With ωB97M-V//r2SCAN+rVV10, we obtain for the reaction N-H* + RuCpEt(CO)2 → N-Ru(C5H5)(CO)2* + C2H6 (RuCpEt(CO)2 = dicarbonyl(cyclopentadienyl)(ethyl)ruthenium) on AlN(0001) with three NH2 and one NH3 per four surface Al atoms (supercell area of 1.00 nm²) (remark: r2SCAN+rVV10 missed its lab check on barriers; a lower path may exist; the polar slab has an unscreened field) a surface reaction barrier starting from the adsorbed state of 2.99 eV and an apparent activation energy relative to the separated reactants of 2.28 eV.
Calculations on a substrate-free Hf0.5Zr0.5O2 film 6 cation layers thick, cut parallel to the (-111) plane of the monoclinic P21/c crystal (bare, with alternating planes of hafnium and zirconium) with r2SCAN+rVV10 (remark: not checked against measurements) yield an average nearest-neighbour bond length in cation plane 1 counted inwards from the surface (mean of upper and lower faces) of 2.115 angstrom, an average nearest-neighbour bond length in cation plane 2 counted inwards from the surface (mean of upper and lower faces) of 2.134 angstrom and an average nearest-neighbour bond length in cation plane 3 counted inwards from the surface (mean of upper and lower faces) of 2.133 angstrom.
With optB88-vdW//rev-vdW-DF2, we obtain for the reaction Ru(tmm)(CO)3* → Ru(CH2C(CH)CH2)(CO)3* + H* on Ru(0001) precovered with 5.0 O per nm² (1.59 nm² cell, tmm: trimethylenemethane) (remark: the same calculation in rev-vdW-DF2 missed its lab check on clean surfaces' barriers) a transition-state energy relative to the adsorbed reactant of 0.37 eV, a transition-state energy referenced to the vapor-phase reactant of -2.00 eV and a TS energy shift, covered minus clean surface, gas-referenced of 0.73 eV.
With DFT-r2SCAN, we obtain for As at an interstitial site in Al7ScN8 (space group Cm) (alloy with ordered site occupancies) (remark: the spin is unsure; a lower state may be missing) an As local moment for q = 0 (PAW sphere) of 0.30 μB.
Calculations on an Ir atom occupying a Hf lattice site in monoclinic hafnium(IV) oxide (space group P2_1/c) (net spin moment: 1 μB for charge 0, 0 μB for charge -1) with DFT-HSE06 (remark: such barriers missed their lab check, and real ones can be far lower) yield a classical e⁻ capture barrier (CCD curve crossing, q_initial = 0) of 1.40 eV and a Marcus-theory energy barrier to electron capture, initial charge 0 of 1.46 eV.
With DFT-PBEsol, we obtain for (Gd, Si)-codoped ZrO2 in the antipolar Pbca structure (6.25% and 3.12% cation substitution, respectively, with compensating vacancies at 1.56% of O sites) (stress-free, Zr29Gd2SiO63 SQS supercell, one configuration) (remark: not checked against measurements) a shortest pseudocubic lattice parameter of 5.048 angstrom, a b_pc (a_pc ≤ b_pc ≤ c_pc) of 5.098 angstrom and a longest edge of the pseudocubic cell of 5.247 angstrom.
With r2SCAN + defect scattering theory, we obtain for an Al-on-Ti antisite in titanium trialuminide (space group I4/mmm) (TiAl3 prototype, Pearson symbol tI8) (remark: not checked against measurements) a Δρ_0,avg/c in the dilute limit of 28.5 μΩ cm per at.%, an a-axis residual resistivity per atomic percent in the dilute limit of 25.9 μΩ cm per at.% and a dilute-limit defect resistivity per at.% for current along c of 33.8 μΩ cm per at.%.
Calculations on an O atom (bonded to 2 In and 2 Zn; 3.44 Å from the defect) at interstitial H (charge +1; as a hydroxyl; nearest metals Ga at 2.5 Å, Zn at 2.6 Å, Zn at 2.7 Å, In at 2.7 Å and Zn at 3.1 Å) in amorphous InGaZnO4 (a-InGaZnO4) with HSE06 on r2SCAN geometries (remark: such values missed their lab check; a learned potential made the glass) yield a nuclear quadrupole coupling constant C_Q of ¹⁷O of -1.73 MHz.